compound	space group	theory	ΔEf [eV atom⁻¹]
HfTa3B4 (hafnium tantalum boride)	Pmm2	r2SCAN	-0.86
W2SnMnLi4O12	P1	r2SCAN+U	-2.17